{"compound": "cubic gallium arsenide", "system": "pair made of an As-on-Ga antisite defect and Ga-site B (AsGa–BGa), charge +2, Cs symmetry, local vibrational mode: the 2nd highest of 3", "method": "r²SCAN", "harmonic frequency ω [cm^-1]": 500, "vibrational wavenumber in the harmonic approximation using a cell with 64 sites and a single k point [cm^-1]": 511, "harmonic vibrational frequency with the defect's ¹¹B replaced by ¹⁰B [cm^-1]": 522}
{"compound": "C", "space_group": "Fd-3m", "system": "Mg on C's site next to a vacancy of C, charge -2, spin 1, about D3d symmetry", "method": "DD-PBE0 on HSE06 geometries", "remark": "such values missed their lab check; not corrected for spin contamination", "DSS [MHz]": 915, "unsigned ZFS E value (electron spin dipolar term only) [MHz]": 0.00}
{"compound": "low-cristobalite SiO2(101) covered with OCH3 at an areal density of 4.9 nm⁻²", "system": "surface C atom (bonded to 3 H, and to N of the adsorbate; 0.8 Å above the adsorbate-free surface's top heavy atom) beside reacted NH3 (split into CH5N (with CH3 from the slab, with no bond to the surface) and H (on O)), surface coverage 0.61 nm⁻²", "method": "r2SCAN ΔSCF on r2SCAN+rVV10 geometries", "remark": "its lab check passed, but had no case like this; other products may be lower", "binding energy Eb of the carbon 1s level with respect to the vacuum level of the surface without adsorbates (calibrated to one measured line) [eV]": 290.82}
{"compound": "the aqueous cleavage of the Si-C bond of Si(OH)2F-CH3 (a cluster model of a low-k organosilicate) by OH⁻ with N(CH3)4⁺", "system": "3 further explicit waters, etchant at 1 mol/L, its parts already together, associative path", "method": "LC-ωPBE-D3(BJ)/SMD//B3LYP-D4", "remark": "this method missed its lab check; B3LYP-D4 and ωB97M-V disagree, so the saddle may be misplaced", "free energy of activation ΔG_act (25 °C, max. rise from reactants or any prior minimum) [kJ/mol]": 138.0, "log10 of the reaction rate per bond in 1/s from the Eyring equation at 25 °C with the preassociated etchant complex at 1 M": -11.4}